Simulation summary

With r2SCAN, we obtain for Sn3Mo4Sc4Ge [I4mm, No. 107] (using the Sc4Nb4Sn3Ge cell parameters) (remark: without LO-TO splitting) a highest-frequency Γ mode without LO–TO splitting of 234 cm⁻¹.
Calculations on Zn2Pt [P-3m1, No. 164] with CHGNet 0.3.0 (machine-learned potential) yield an atomic volume of 15.3 Å³/atom.
With PBEsol, we obtain for Al2NiPt [P4/mmm, No. 123] a basal-plane ρ_e-ph at 300 K of 11.78 uOhm cm, a phonon resistivity ρ_ph parallel to c at T = 300 K of 14.37 uOhm cm, an electron-phonon coupling constant λ of 0.676 and an electron mean free path (EMFP) at 300 K of 11.28 nm.
Calculations on Au2Al2S2TeSe [P1] with PBEsol yield a S-wave velocity of the polycrystalline material of 1.579 km/s and a Debye temperature from elastic constants of 182.8 K.
With r2SCAN, we obtain for HfSnSi2O8 [I-4m2] a lowest zone-center optical phonon frequency (negative if imaginary) of 144.8 cm⁻¹, an orientation-averaged phonon thermal conductivity at 300 K of 11.96 W/mK, a κ_lat ⊥ c at 300 K of 11.99 W/mK, a lattice thermal conductivity parallel to c (300 K) of 11.88 W/mK and a directionally averaged lattice thermal conductivity at 300 K without isotope scattering of 12.04 W/mK.
With r2SCAN, we obtain for In4AgCd3Sr4 [Pm, No. 6] a mass density of 6.019 g/cm^3, an avg. NN distance r_NN of 3.077 Å, a unit cell dimension a of 7.983 Å, a cell parameter along the b axis of 5.009 Å, a c of 8.659 Å and an angle between the a and c axes of the conventional cell of 90.55 °.
With HSE06, we obtain for cubic SrF2 [Fm-3m] (started as fluorite) a theoretical band gap of 8.96 eV.
Calculations on Ta3Rh5 [Cmmm] (-0.8% biaxial strain in the (001) plane) with WC yield a DOS near E_F (about ±0.2 eV) of 0.813 states/eV per atom.